Within GLLB-SC, Sn2PbSeTe2 in P3m1, #156 (remark: doubtful) is found to have a harmonic average of the effective mass of holes over crystal directions of 0.092 m_e.
Within SCAN, Bi2ScAlO6 in C2/m, #12 (remark: doubtful) is found to have a harmonic average of the effective mass of holes over crystal directions of 1.550 m_e.
Within PBE+D3(BJ), Zn2AsBr in P2, #3 (ε_biax = +1.6% in the (001) plane) is found to have a harmonic average of the effective mass of holes over crystal directions of 0.195 m_e, a total energy per atom referenced to zero strain of 2.005 meV atom⁻¹ and an average in-plane normal stress (+ tensile, − compressive) of 0.999 GPa.
Within PBE+D3(BJ), ZrCl4 in P2/c (-4.5% uniaxial strain along [010], other dimensions held) (remark: doubtful) is found to have a harmonic average of the effective mass of holes over crystal directions of 1.662 m_e.
Within DFT-r2SCAN, Ta3NbO10 in Pmm2, #25 (ε_[001] = +1.5%, uniaxial) is found to have a harmonic average of the effective mass of holes over crystal directions of 1.841 m_e, a total energy per atom referenced to zero strain of 2.592 meV atom⁻¹ and a uniaxial stress σ (positive in tension) of 4.537 GPa.
Within DFT-r2SCAN, CdMgTe2 in P3m1, #156 is found to have a harmonic average of the effective mass of holes over crystal directions of 0.363 m_e.
Within DFT-PBEsol, K3NaW2O6 in P-3 is found to have a harmonic average of the effective mass of holes over crystal directions of 2.439 m_e.
Within PBE+D3(BJ), ZrPtS4 in P2/m, #10 is found to have a harmonic average of the effective mass of holes over crystal directions of 0.528 m_e.
Within PW91, YSc2InN4 in R3m, #160 is found to have a harmonic average of the effective mass of holes over crystal directions of 0.425 m_e.
Within DFT-PBE, HfZr3S8 in P1 (-0.8% uniaxial strain along [100]) is found to have a harmonic average of the effective mass of holes over crystal directions of 0.454 m_e, a total energy per atom referenced to zero strain of 0.371 meV atom⁻¹ and a uniaxial stress σ (positive in tension) of -0.610 GPa.
ZnSiN2 in P3m1, #156 was studied in DFT-PBEsol, where its harmonic average of the effective mass of holes over crystal directions equals 0.635 m_e.
NaZnCO3F in P-6m2, #187 was studied in DFT (LDA) (remark: doubtful), where its harmonic average of the effective mass of holes over crystal directions equals 2.471 m_e.
Within DFT-PBE, MgHg2Zn2S5 in Imm2, #44 is found to have a harmonic average of the effective mass of holes over crystal directions of 0.308 m_e.
Within GFN1-xTB (tight binding), SnSi4C5 in R3m, #160 is found to have a harmonic average of the effective mass of holes over crystal directions of 1.161 m_e, a shear modulus (VRH average) of 121.5 GPa, a Young's modulus E in the Hill approximation of 303.0 GPa, an elastic tensor component C11 of 396.0 GPa and an elastic tensor component C12 of 126.9 GPa.
Within optB88-vdW, CsKHCl in P4mm, #99 is found to have a harmonic average of the effective mass of holes over crystal directions of 1.303 m_e, an elastic tensor component C11 of 22.43 GPa, an elastic tensor component C12 of 12.89 GPa, an elastic tensor component C13 of 6.56 GPa and an elastic tensor component C33 of 29.58 GPa.
Within DFT-r2SCAN, In2Al2AsSb3 in Pmm2, #25 is found to have a harmonic average of the effective mass of holes over crystal directions of 0.124 m_e.
thortveitite-type In2Ge2O7 in C2/m, #12 (+3.6% biaxial strain parallel to (010), zero out-of-plane strain) was studied in PBE+D3, where its harmonic average of the effective mass of holes over crystal directions equals 0.932 m_e.
GeSc3SbSe7 in P3m1, #156 was studied in rVV10, where its harmonic average of the effective mass of holes over crystal directions equals 1.284 m_e, its shear modulus (VRH average) equals 20.35 GPa, its Young's modulus E in the Hill approximation equals 51.93 GPa, its elastic tensor component C11 equals 88.69 GPa and its elastic tensor component C12 equals 27.46 GPa.
Na2PtO2 in Immm (-1.2% biaxial strain in the (001) plane) was studied in DFT-PBEsol, where its harmonic average of the effective mass of holes over crystal directions equals 2.630 m_e.
Within DFT-r2SCAN, Ge4S3Se5 in C2, #5 is found to have a harmonic average of the effective mass of holes over crystal directions of 1.665 m_e.
Within DFT-r2SCAN, Sc3In3AlN7 in Cm, #8 (ε_biax = +2% in the (001) plane) is found to have a harmonic average of the effective mass of holes over crystal directions of 0.918 m_e, a total energy per atom referenced to zero strain of 11.89 meV atom⁻¹ and an average in-plane normal stress (+ tensile, − compressive) of 8.297 GPa.
InAl3P2As2 in Pmm2 (+3% biaxial strain in the (010) plane) was studied in DFT-PBE, where its harmonic average of the effective mass of holes over crystal directions equals 0.208 m_e, its total energy per atom referenced to zero strain equals 18.27 meV atom⁻¹ and its average in-plane normal stress (+ tensile, − compressive) equals 4.038 GPa.
Within DFT-PBE, beta-Si3N4 in P63/m (+2% biaxial strain in the (10-10) plane, other dimensions held) is found to have a harmonic average of the effective mass of holes over crystal directions of 1.037 m_e, a total energy per atom referenced to zero strain of 14.26 meV atom⁻¹ and an average in-plane normal stress (+ tensile, − compressive) of 10.50 GPa.
ScPb2SbO6 in P4/mmm, #123 (ε_biax = +3.6% in the (100) plane) was studied in DFT-PBE, where its harmonic average of the effective mass of holes over crystal directions equals 0.617 m_e, its total energy per atom referenced to zero strain equals 26.94 meV atom⁻¹ and its average in-plane normal stress (+ tensile, − compressive) equals 8.215 GPa.